At the transition-state theory on HSE06-D3(BJ)//r²SCAN+rVV10 level, MoO2Cl2 adsorbed on a full inhibitor layer of (dimethylamino)trimethylsilane (bound by SiMe3(NMe2) + H* → SiC3H9* + C2H7N; 2.8 per nm²) on OH-terminated amorphous SiO2 (4.1 OH nm⁻²) (1.45 nm² surface unit cell) (remark: not checked against measurements; one patch of a glass that a learned potential made; the slab has a lower form; with estimated vibrations) shows a decadic logarithm of the molecular desorption rate constant in s⁻¹ at 250 °C of 12.1 and a decadic logarithm of the molecular desorption rate constant in s⁻¹ at 400 °C of 13.1.